First-principles data

* α-quartz silicon dioxide (space group P3₂21, trigonal), aluminum–potassium complex (Al_Si–Kᵢ), charge +1, spin 1/2, about C1 symmetry, nucleus: K with 8 O at 2.42 to 3.09 Å, part of the defect, 3.24 Å from the atom with the most spin: r2SCAN on HSE06 geometries (remark: HSE06, which gave the structure, may spread the hole too far) quadrupole coupling eQVzz/h of ³⁹K -5.97 MHz, net spin on the atom (in its Voronoi cell) -0.001 electrons